1. Cd2Hg2SSe3 (P3m1): DFT-r2SCAN lowest optical-branch frequency at the BZ center (negative for an imaginary mode) 18.42 cm-1
2. Zn3CdMgS5 (R3m, No. 160), +2% equibiaxial strain in (0001): DFT-PBEsol lowest optical-branch frequency at the BZ center (negative for an imaginary mode) 35.11 cm-1, average electronic part of the relative permittivity 5.725, long-wavelength index of refraction (isotropic average) 2.393, birefringence (n_e − n_o) -0.048
3. OsSc2Zn3 (P4/mmm, No. 123), lattice parameters set to Mg3Sc2Os values: DFT-PBEsol lowest optical-branch frequency at the BZ center (negative for an imaginary mode) 22.93 cm-1
4. PdLiCsF6 (P312, No. 149): DFT-r2SCAN lowest optical-branch frequency at the BZ center (negative for an imaginary mode) 48.16 cm-1
5. Zn2HgCdS4 (Cm, No. 8), under 4 GPa: Stillinger-Weber (force field) lowest optical-branch frequency at the BZ center (negative for an imaginary mode) 71.04 cm-1
6. orthorhombic TiBaO3, under +2.25% shear between [001] and [010]: DFT-PBEsol lowest optical-branch frequency at the BZ center (negative for an imaginary mode) -73.18 cm-1, average electronic part of the relative permittivity 6.068, long-wavelength index of refraction (isotropic average) 2.463; vs measured: unstrained TiBaO3 (P4mm): electronic permittivity = 5.4; unstrained TiBaO3 (orthorhombic, Amm2): refractive index = 2.395 (at 589 nm, least principal value)
7. In3BAs3Sb (Pm): DFT-PBEsol lowest optical-branch frequency at the BZ center (negative for an imaginary mode) 24.71 cm-1
8. Sn2Mn2Ca (I4/mmm, No. 139): PET-OMat-S (machine-learned potential) lowest optical-branch frequency at the BZ center (negative for an imaginary mode) 51.66 cm-1
9. AgMgBr3 (R-3, No. 148): PET-MAD-S 1.6 (machine-learned potential) lowest optical-branch frequency at the BZ center (negative for an imaginary mode) 19.76 cm-1
10. AlMn2Mo (Fm-3m, No. 225), -4.5% equibiaxial strain in (001): DFT-PBEsol lowest optical-branch frequency at the BZ center (negative for an imaginary mode) 200.5 cm-1
11. LaBa (P-3m1, No. 164): HSE03+SOC lowest optical-branch frequency at the BZ center (negative for an imaginary mode) 21.84 cm-1
12. Zn2Ge2Bi3As (C2, No. 5): DFT-r2SCAN lowest optical-branch frequency at the BZ center (negative for an imaginary mode) 38.78 cm-1
13. CsRbSn2O3 (C2): MACE-MPA-0 (machine-learned potential) lowest optical-branch frequency at the BZ center (negative for an imaginary mode) 41.60 cm-1
14. D022 Ni3Ta, -2.4% equibiaxial strain in (100): DFT-HSE06 lowest optical-branch frequency at the BZ center (negative for an imaginary mode) 175.8 cm-1
15. Cu2NiCa (R3m, No. 160): DFT-PBEsol lowest optical-branch frequency at the BZ center (negative for an imaginary mode) 91.55 cm-1, phonon-induced electrical resistivity parallel to the basal plane at room temperature 4.710 micro-ohm cm, phonon-limited resistivity along the c axis at room temperature 15.85 micro-ohm cm, λ_e-ph 0.174, mean free path of electrons at room temperature 19.88 nm
16. CoAuBi3 (P21/m), -1% biaxial strain in the (001) plane: DFT-PBEsol lowest optical-branch frequency at the BZ center (negative for an imaginary mode) 33.38 cm-1